tetragonal VCoRh<sub>2</sub> (P4/mmm) / r²SCAN / magnetisation 0.36 T / spin polarisation at Fermi level -67 %
CoPd8Zn2 (C2/m) / r²SCAN / field gradient Vzz (Co) 3.79 ×10²¹ V/m² / field gradient's asymmetry (Co) 0.05 / quadrupole coupling size (Co) 38.5 MHz / highest NQR line (Co) 8.24 MHz / field gradient Vzz (Zn) -1.72 ×10²¹ V/m² / field gradient's asymmetry (Zn) 0.05
tetragonal Ba<sub>4</sub>Bi<sub>2</sub>S (I4/mmm) / r2SCAN+rVV10 / mean electron mass 0.39 electron masses
orthorhombic Zr<sub>2</sub>Fe<sub>2</sub>Zn (Immm) / r²SCAN / elastic constant (C44) 27.7 GPa / elastic constant (C55) 65.8 GPa / elastic constant (C66) 71.7 GPa
tetragonal La<sub>2</sub>AuZn<sub>4</sub>Ge<sub>3</sub> (P-4m2) / r²SCAN / nearest neighbours (Zn–Ge) 2.46 Å / nearest neighbours (Au–Zn) 2.57 Å / nearest neighbours (La–Ge) 3.30 Å
orthorhombic Tb<sub>3</sub>Cu<sub>4</sub>Sn<sub>4</sub> (Immm) / r²SCAN / plasma frequency 3.16 eV / rms Fermi velocity 6.47 ×10⁵ m/s / resistivity times mean free path 33.7 ×10⁻¹⁶ Ω m² / lowest plasma frequency 2.49 eV / highest plasma frequency 3.82 eV / resistivity times mean free path along best axis 24.3 ×10⁻¹⁶ Ω m²
Nb4VS8 (P63/mmc) / r²SCAN / electrons per atom (filled shells, Nb 4d) 4.1 / electrons per atom (filled shells, V 3d) 3.7 / band centre from the Fermi level (filled shells, V 3d) -2.09 eV / electrons per atom (filled shells, S 3p) 4.4 / band centre from the Fermi level (filled shells, S 3p) -3.77 eV
SrPdGa (P-6m2) / r²SCAN / plasma frequency 5.55 eV / rms Fermi velocity 6.40 ×10⁵ m/s / resistivity times mean free path 11.9 ×10⁻¹⁶ Ω m² / lowest plasma frequency 4.24 eV / highest plasma frequency 6.10 eV / resistivity times mean free path along best axis 10.6 ×10⁻¹⁶ Ω m²
trigonal CsTlZrF<sub>6</sub> (P312) / r²SCAN / computed least direct gap 5.70 eV / computed band gap with spin-orbit coupling 5.30 eV
orthorhombic Zr<sub>4</sub>C<sub>2</sub>Sb (Cmcm) / r²SCAN / mean interband ε2 from 800 to 2500 nm 30
TiNiRhCu (Pmmm) / r²SCAN / colour CIELAB (L*) 86 / colour CIELAB (a*) -2 / colour CIELAB (b*) 2 / colour CIELAB (C*) 3
Sr2AlOsO6 (Fm-3m) / r²SCAN / volume 11.5 Å³ per atom